With CCSD(T)//ωB97X-D3(BJ), we obtain for the gas-phase dissociative ionization e⁻ + AlBr3(PMe3) → AlBr2(PMe3)⁺ + Br + 2 e⁻ (remark: not checked against measurements) a 0 K thermochemical limit for the reaction of 10.16 eV.
Calculations on the gas-phase dissociative ionization e⁻ + AcOtBu → OtBu⁺ (rearranged) + CH3CO + 2 e⁻ (parent molecule: tert-butyl acetate) with CCSD(T)//ωB97X-D3(BJ) yield a 0 K thermochemical limit for the reaction of 10.17 eV.
Calculations on the gas-phase dissociative electron attachment e⁻ + RhCp(vtms)(CO) → Rh(vtms)(CO) + Cp⁻ (vtms: vinyltrimethylsilane) with r2SCAN-D4//ωB97X-D3(BJ) (remark: not checked against measurements) yield a 0 K thermochemical limit for the reaction of 1.78 eV.
With r2SCAN-D4//ωB97X-D3(BJ), we obtain for the gas-phase dissociative ionization e⁻ + CoCp(thf) → Co(thf) + Cp⁺ + 2 e⁻ (thf: tetrahydrofuran) (remark: not checked against measurements) a 0 K thermochemical limit for the reaction of 11.64 eV.
Calculations on the gas-phase dissociative electron attachment e⁻ + Rh(iPr-amd)(C2H4) → Rh(C2H4) + iPr-amd⁻ (iPr-amd: N,N'-diisopropylacetamidinato) with ωB97M-V//ωB97X-D3(BJ) (remark: not checked against measurements) yield a 0 K thermochemical limit for the reaction of 1.24 eV.
With PBE0-D3(BJ)//ωB97X-D3(BJ), we obtain for the gas-phase dissociative electron attachment e⁻ + Mg(SiMe3)Cl → MgCl + SiMe3⁻ (remark: not checked against measurements) a 0 K thermochemical limit for the reaction of 1.60 eV.
With r2SCAN-D4//ωB97X-D3(BJ), we obtain for the gas-phase ion-pair formation e⁻ + Sb(OH)(OiPr)2 → Sb(OiPr)2⁺ + OH⁻ + e⁻ (remark: not checked against measurements) a 0 K thermochemical limit for the reaction of 8.75 eV.
Calculations on the gas-phase dissociative ionization e⁻ + InCl2(SMe) → InCl2 + SMe⁺ (rearranged) + 2 e⁻ with B2GP-PLYP-D3(BJ)//ωB97X-D3(BJ) (remark: not checked against measurements) yield a 0 K thermochemical limit for the reaction of 10.69 eV.
With PBE0-D3(BJ)//ωB97X-D3(BJ), we obtain for the gas-phase dissociative ionization e⁻ + Hf(allyl)(NMe2)3 → Hf(NMe2)3⁺ + allyl + 2 e⁻ (remark: not checked against measurements) a 0 K thermochemical limit for the reaction of 8.10 eV.
Calculations on the gas-phase dissociative ionization e⁻ + NbPhCl4 → NbCl4⁺ + Ph + 2 e⁻ with B2GP-PLYP-D3(BJ)//ωB97X-D3(BJ) (remark: not checked against measurements) yield a 0 K thermochemical limit for the reaction of 9.99 eV.
With CCSD(T)//ωB97X-D3(BJ), we obtain for the gas-phase dissociative electron attachment e⁻ + MoMeCl5 → MoMeCl4 + Cl⁻ (remark: not checked against measurements; some of this molecule's thresholds have a large triples correction) a 0 K thermochemical limit for the reaction of -2.16 eV.
Calculations on the gas-phase dissociative ionization e⁻ + Zr(GeH3)Cl3 → Zr(GeH3)Cl2 + Cl⁺ + 2 e⁻ with CCSD(T)//ωB97X-D3(BJ) (remark: not checked against measurements) yield a 0 K thermochemical limit for the reaction of 18.01 eV.
Calculations on the gas-phase fragmentation of GeCl3(NiPr2) into separated NiPr2⁺ (isomerized) and GeCl3⁻ ions by inelastic electron scattering with B2GP-PLYP-D3(BJ)//ωB97X-D3(BJ) (remark: not checked against measurements) yield a 0 K thermochemical limit for the reaction of 3.92 eV.
Calculations on the gas-phase ion-pair formation e⁻ + MoCl5(OSiMe3) → MoCl4(OSiMe3)⁺ + Cl⁻ + e⁻ with ωB97M-V//ωB97X-D3(BJ) (remark: not checked against measurements) yield a 0 K thermochemical limit for the reaction of 6.11 eV.
With PBE0-D3(BJ)//ωB97X-D3(BJ), we obtain for the gas-phase dissociative ionization e⁻ + MnCp(CO)(NCMe) → MnCp(CO)⁺ + MeCN + 2 e⁻ (NCMe: acetonitrile) (remark: not checked against measurements; a ground state's spin is unsure) a 0 K thermochemical limit for the reaction of 6.76 eV.
With B2GP-PLYP-D3(BJ)//ωB97X-D3(BJ), we obtain for the gas-phase dissociative electron attachment e⁻ + Sc(NH2)(OiPr)2 → Sc(OiPr)2 + NH2⁻ (remark: not checked against measurements) a 0 K thermochemical limit for the reaction of 3.58 eV.